First-principles data

HgPb₃Te₄ (R3m, no. 160) / r²SCAN / electron effective mass m*: 0.13 m_e
Bi₃AsS₃Te₃ (Pm, no. 6) / rVV10 (remark: doubtful: the gap is so narrow that the bands may be inverted) / electron effective mass m*: 0.27 m_e
ZnCdMg₂SeS₃ (Pm, no. 6) / r²SCAN / electron effective mass m*: 0.22 m_e
Ac2Lu2Te3S3 (Cm) / r²SCAN / electron effective mass m*: 0.45 m_e
AuSrBaP (F4̄3m, no. 216) / GGA-PBEsol / electron effective mass m*: 0.13 m_e
Au₃RbS₂ (P3̄m1, no. 164) / PBEsol+D3(BJ) (remark: doubtful: it relaxed to a cell whose proportions differ from the given one's by over 8%) / electron effective mass m*: 0.34 m_e
Mg₂GeSe₄ (I4̄2m, no. 121) / DFT-LDA / electron effective mass m*: 0.68 m_e
Be₂Cs₂Br₃Cl₃ (P1, no. 1) / r²SCAN / electron effective mass m*: 0.39 m_e
Zr₃S₂Se₄ (R3, no. 146) / MN12-L / electron effective mass m*: 0.63 m_e
Hf2N2Se (P63/mmc) / HSE / electron effective mass m*: 0.40 m_e
RuCs₂O₂Cl₄ (I4/mmm, no. 139) / r²SCAN+D3(BJ) (remark: doubtful) / electron effective mass m*: 9.01 m_e
AlGaIn₃P₅ (R3m, no. 160) / r²SCAN / electron effective mass m*: 0.14 m_e
CdAt₃ (C2, no. 5) / GGA-PBEsol / electron effective mass m*: 0.23 m_e
LaSbO₄ (C2/c, no. 15) / TM / electron effective mass m*: 0.42 m_e
SnCdLiNaTe₄ (I4̄, no. 82) / r²SCAN (remark: doubtful) / electron effective mass m*: 0.67 m_e
IrCsO₂ (R3̄m, no. 166) / r²SCAN / electron effective mass m*: 0.87 m_e
KGaGeSe2S2 (C2) / HSE / electron effective mass m*: 0.44 m_e
AlGa₂ScN₄ (Pmm2, no. 25) / GGA-PBEsol / electron effective mass m*: 0.29 m_e
InSnRbBr₅Cl (P1, no. 1) / HISS (remark: doubtful: the cells may differ in a second way, such as a distortion that only some of them made, so their differences needn't come from the stated change) / electron effective mass m*: 0.80 m_e
PbSrBa₂Te₂S₂ (P2/m, no. 10) / r²SCAN (remark: doubtful) / electron effective mass m*: 0.48 m_e
GaTlCs₂Se₆ (Cm, no. 8) / HSE / electron effective mass m*: 0.27 m_e
MgGa2HfO6 (R3) / r²SCAN+D3(BJ)-ATM / electron effective mass m*: 0.38 m_e
NaCuHgHfSSe3 (P1) / TASK (remark: doubtful) / electron effective mass m*: 0.61 m_e
ZnPb₆S₂Se₅ (R3m, no. 160) / r²SCAN / electron effective mass m*: 0.76 m_e